Simulation summary

Compound	Symmetry	System	Theory	Onset of strong absorption (10 per μm) [eV]	Reflectance at 589 nm [%]	Refractive index at 589 nm	Extinction coefficient at 589 nm	Refractive index at 193 nm	Extinction coefficient at 193 nm
MoLa2O6	I-42m, no. 121	pressure: 6 GPa	hybrid DFT (HSE06)	5.521	11.88	2.052	0.000	2.039	0.925
NaNCO	Pm, no. 6	-	rev-vdW-DF2	5.049	7.895	1.782	0.000	2.123	1.702
Cs2TlCl5	I4mm	-	r2SCAN+D3(BJ)	3.411	7.879	1.780	0.000	1.744	0.035
NbAlSc2O7	Cm, no. 8	-	DFT (PBEsol)	4.418	13.38	2.153	0.000	2.322	1.118